## ordered Sr0.875Ca0.125SnO3 (space group Pm-3m)
GGA-PBE results
conduction-band effective mass: 0.18 m_0

## RbKCa2F6 (space group Fm-3m)
WC results
conduction-band effective mass: 0.52 m_0

## Mg4HfN4 (space group P-43m)
GGA-PBEsol results
conduction-band effective mass: 0.34 m_0

## Ca2PH (space group P-6m2), at 6 GPa
optB88-vdW results
conduction-band effective mass: 1.48 m_0

## LaSiGeTaO8 (space group I-4m2)
AM05 results
remark: doubtful
conduction-band effective mass: 2.06 m_0

## ordered GeS0.25Se0.75 (space group Pm), ε_biax = +2.4% in the (001) plane
rev-vdW-DF2 results
conduction-band effective mass: 0.26 m_0

## AlBN2 (space group R3m)
r2SCAN meta-GGA results
conduction-band effective mass: 0.42 m_0

## K4OI2 (space group I4/mmm), +2% biaxial strain in the (100) plane
GGA-PBE results
remark: doubtful: the differences between the cells may be largely numerical noise or rounding
conduction-band effective mass: 0.35 m_0

## ScSbSeSTe, atomically thin sheet, biaxial in-plane strain ε = +2%
GGA-PBE results
conduction-band effective mass: 0.34 m_0

## AlB7N8 (space group Cmm2), -1.5% [100] uniaxial strain, lateral dimensions fixed
GFN1-xTB (tight binding) results
remark: doubtful
conduction-band effective mass: 1.18 m_0

## LiSe2O2Cl (space group Imm2)
PBEsol+D3 results
conduction-band effective mass: 1.17 m_0

## Rb2KAsF6 (space group Fm-3m), +0.75% shear deformation between [001] and [110]
GGA-PBEsol results
remark: doubtful: the k-points may have missed a band edge, or a crossing of bands
conduction-band effective mass: 2.22 m_0

## Y2HfSiO7 (space group Cm), +1% strain applied along the [001] axis
DFT-LDA results
conduction-band effective mass: 0.48 m_0

## LuYAl2O6 (space group P4/mmm), at 4 GPa
WC results
conduction-band effective mass: 0.44 m_0

## Mg6HgTe7 (space group R3m)
DFT-LDA results
conduction-band effective mass: 0.12 m_0

## ordered ThNBr0.5Cl0.5 (space group P21/m), +3% equibiaxial strain in (001), other strain components zero
GGA-PBEsol results
conduction-band effective mass: 0.74 m_0

## rhombohedral KNbO3 (space group R3m), +1% uniaxial strain along [11-20]
r2SCAN meta-GGA results
conduction-band effective mass: 0.63 m_0

## ordered PbS0.25Se0.25Te0.5 (space group Pmm2)
GGA-PBE results
remark: doubtful: the result may have an error that comes from the set-up or the analysis
conduction-band effective mass: 0.15 m_0

## BiTaF8 (space group Cmmm)
GGA-PBE results
conduction-band effective mass: 1.08 m_0

## orthorhombic GeS (space group Pnma)
DFT-LDA results
conduction-band effective mass: 0.19 m_0

## ScInO3 (space group C2/m)
GGA-PBE results
conduction-band effective mass: 0.41 m_0

## ordered GaSe0.5S0.5 (space group P63mc), ε_biax = -0.75% in the (0001) plane
revPBE+D3 results
conduction-band effective mass: 0.16 m_0

## Ga2B3P5 (space group Imm2), +1.2% uniaxial strain along [001]
r2SCAN meta-GGA results
conduction-band effective mass: 0.33 m_0

## MgTa2O6 (space group P42/mnm), +1.2% uniaxial strain along [001]
GGA-PBEsol results
remark: doubtful: the k-points may have missed a band edge, or a crossing of bands
conduction-band effective mass: 1.24 m_0